Calculated properties

* Si(100)-(2×1), with one I on each dimer atom, etch step (*Si)2(*SiI)SiI + H2O(g) → (*Si)2(*SiI)Si(OH) + HI(g) (H2O replacing I), 1.18 nm² cell: r²SCAN+rVV10 (remark: includes the strain of a crowded layer) zero-point energy term ΔZPE in the reaction barrier from the adsorbed state 0.03 eV, ZPE correction to the transition-state energy relative to the separated reactants 0.06 eV, ZPE correction to the reactant adsorption energy 0.03 eV, ΔE_ZPE (separated reactants → separated products) -0.08 eV
* fluorinated (111) facet of bixbyite Y₂O₃ carrying 3.1 F per square nanometre, ligand transfer F* + Al(CH3)3 → CH3* + AlF(CH3)2, which hands CH3 to a top Y atom (originally bonded to 3 O and 3 F), A = 1.94 nm² per surface cell: r²SCAN+rVV10 (remark: the reagent may bind far more strongly at the surface's O; the saddle may be that of another motion) difference in zero-point energy between the transition state and the adsorbed state (TS minus adsorbed) 0.00 eV
* hydroxylated α-cristobalite SiO₂(101) (single silanols, 4.9 OH/nm²), reaction O-ZrI3* + H2O → O-ZrI2(OH)* + HI (co-reactant's ligand exchange; following O-H* + ZrI4 → O-ZrI3* + HI; the grafted Zr is bonded to one O and one OH of the surface), lateral cell size 1.63 nm²: r²SCAN+rVV10 vibrational zero-point contribution to the energy barrier from the adsorbed state -0.23 eV, zero-point energy correction to the transition-state energy relative to the separated reactants -0.13 eV, ZPE contribution to ΔE_rxn (separated products relative to separated reactants) -0.09 eV
* TiN(100) surface without adsorbates, reaction WF6 → WF5* + F* (dissociative adsorption), lateral cell area of 1.16 nm²: r²SCAN+rVV10 (remark: its electronic state is in doubt) ZPE shift of the forward reaction barrier, from the adsorbed state -0.02 eV, zero-point energy correction to the transition-state energy relative to the separated reactants 0.00 eV, zero-point energy correction to the adsorption energy before reaction 0.02 eV
* glassy AlOF, ligand transfer F* + SiBr4 → Br* + SiFBr3, which hands Br to a top Al atom (originally bonded to 4 F and 2 O), A = 1.39 nm² per surface cell: r²SCAN+rVV10 (remark: one site of one small amorphous model; the starting site has a lower form) difference in zero-point energy between the transition state and the adsorbed state (TS minus adsorbed) -0.02 eV, zero-point energy correction to the transition-state energy, relative to the separated reactants 0.00 eV, zero-point correction to the adsorption energy before reaction 0.01 eV, ZPVE correction to ΔE_rxn (separated products relative to separated reactants) 0.00 eV
* clean Pt(111), reaction BCl3 → BCl2* + Cl* (dissociative adsorption), lateral cell area of 1.07 nm²: r²SCAN+rVV10 (remark: its electronic state is in doubt) ZPE shift of the forward reaction barrier, from the adsorbed state -0.01 eV, zero-point energy correction to the transition-state energy relative to the separated reactants -0.02 eV, zero-point energy correction to the adsorption energy before reaction -0.01 eV, ΔZPE of reaction (separated reactants → product) -0.01 eV
* clean InN (101̄0), reaction GeH4(g) → GeH3* + H* (dissociative adsorption; GeH3 goes to the N atom and H to the In atom) at two top atoms that face each other across a trough (bare In and bare N), lateral cell area of 1.61 nm²: r²SCAN+rVV10 ZPE shift of the forward reaction barrier, from the adsorbed state -0.02 eV, zero-point energy correction to the transition-state energy relative to the separated reactants 0.00 eV, zero-point energy correction to the adsorption energy before reaction 0.02 eV, ΔZPE of reaction (separated reactants → product) 0.01 eV
* Si0.5Ge0.5(100)-(2×1), with one Cl on each dimer atom, etch step (*Ge)SiCl3 + *Ge-Cl → *Ge + *Ge + SiCl4(g) (SiCl4 leaving, with a neighbour's Cl; once the site has reacted with 2 Cl2), at the Si that starts bonded to Cl at 2.07, Cl at 2.07, Cl at 2.08, Cl at 2.68 and Ge at 2.55 Å, whose 2.55 Å bond breaks, 1.22 nm² cell: r²SCAN+rVV10 (remark: includes the strain of a crowded layer; one random arrangement of the alloy) zero-point contribution to the activation barrier -0.01 eV
* hydroxylated (1̄11) surface of monoclinic HfO₂, bearing 2.3 terminal and 2.3 bridging OH groups per square nanometre, reaction O-H* + HfCl4 → O-HfCl3* + HCl (first ligand exchange), lateral cell area of 1.31 nm²: r²SCAN+rVV10 (remark: other bonds change too) ZPE shift of the forward reaction barrier, from the adsorbed state -0.09 eV, zero-point energy correction to the adsorption energy before reaction 0.02 eV
* Re(0001) with 3.8 F per nm² on its terrace, etch step *ReF4 + *F → ReF5(g) (the Re is an adatom, and takes F from the terrace), 1.05 nm² cell: r²SCAN+rVV10 ZPVE correction to the reaction barrier 0.00 eV
* clean Ni(100), etch step CH3F(g) → CH3 (on 2 Ni) + F (on 2 Ni) (CH3F breaking its C-F bond), A = 0.96 nm² per surface cell: r²SCAN+rVV10 difference in zero-point energy between the transition state and the adsorbed state (TS minus adsorbed) -0.13 eV, zero-point energy correction to the transition-state energy, relative to the separated reactants -0.10 eV, zero-point correction to the adsorption energy before reaction 0.03 eV, ΔZPE of reaction (separated reactants → product) -0.09 eV
* Ge(100)-(2×1):F with one F per dimer atom, etch step (*Ge)2(*GeF)GeF + H2O(g) → (*Ge)2GeF(OH) + *GeHF (H2O breaking the Ge-Ge dimer bond), 1.28 nm² slab model: r²SCAN+rVV10 zero-point energy term ΔZPE in the reaction barrier from the adsorbed state -0.15 eV, ZPE correction to the transition-state energy relative to the separated reactants -0.07 eV, ZPE correction to the reactant adsorption energy 0.08 eV, ΔZPE of reaction, from isolated reactants to product -0.01 eV
* (011̄2) InF₃ surface, ligand transfer F* + SiCl(CH3)3 → Cl* + SiF(CH3)3, which hands Cl to a top In atom (originally bonded to 6 F), A = 1.17 nm² per surface cell: r²SCAN+rVV10 difference in zero-point energy between the transition state and the adsorbed state (TS minus adsorbed) -0.01 eV, zero-point energy correction to the transition-state energy, relative to the separated reactants -0.01 eV, zero-point correction to the adsorption energy before reaction 0 eV, ZPVE correction to ΔE_rxn (separated products relative to separated reactants) 0.01 eV
* hydroxylated α-Al2O3(0001), with 15.3 bridging OH per nm², reaction O-H* + PCl3 → O-PCl2* + HCl (first ligand exchange), 1.37 nm² cell: r²SCAN+rVV10 vibrational zero-point contribution to the energy barrier from the adsorbed state -0.05 eV, zero-point energy correction to the transition-state energy relative to the separated reactants -0.03 eV, zero-point energy correction to the adsorption energy before reaction 0.02 eV, ZPE contribution to ΔE_rxn (separated products relative to separated reactants) -0.13 eV
* a-Si₃N₄ surface model with 4.3 NH₂ sites and 4.3 NH sites per nm², etch step (*N)2(*NH)Si(NH2) + HF(g) + HF(g) → (*N)(*NH)SiF(NH2) + *NH + HF(g) (HF breaking the Si-N back bond (to *N), with a second HF as the proton's relay), initial d(Si-N) = 1.71, 1.71, 1.81, 1.85 Å at the reacting Si, 1.81 Å bond broken, cell area 1.16 nm²: r²SCAN+rVV10 (remark: a proton is already shared or passed in the adsorbed state; one patch of a glass that a learned potential made; one site of one small amorphous model; the surface is metastable, as it has a lower form) zero-point energy term ΔZPE in the reaction barrier from the adsorbed state 0.05 eV, zero-point contribution to the pre-reaction co-adsorption energy of the two molecules 0.19 eV
* InAs(110) surface without adsorbates, reaction H2S → SH* + H* (dissociative adsorption), lateral cell area of 1.57 nm²: r²SCAN+rVV10 ZPE shift of the forward reaction barrier, from the adsorbed state -0.03 eV, zero-point energy correction to the transition-state energy relative to the separated reactants 0.03 eV, zero-point energy correction to the adsorption energy before reaction 0.06 eV, ΔZPE of reaction (separated reactants → product) 0.04 eV